DFT results

When a Ga atom (bonded to 4 O; 3.44 Å from the defect) at an O vacancy holding two H (charge +2; as one H on metal and a hydroxyl; the missing O was bonded to 1 In, 1 Ga and 1 Zn; nearest metals Ga at 1.8 Å, In at 2.4 Å, Zn at 2.5 Å, Zn at 3.0 Å and Ga at 3.6 Å) in glassy InGaZnO4 is calculated with LAK on r²SCAN geometries (remark: such values missed their lab check; a learned potential made the glass), the ⁷¹Ga C_Q is -13.7 MHz.